Simulation summary

ordered In0.75Al0.125Ga0.125Te0.875S0.125 in No. 8 was studied in PBE (remark: doubtful), where its energy of mixing from In6Ga2Te7S and In6Al2Te7S in the Amm2 structure equals 0.383 meV/atom.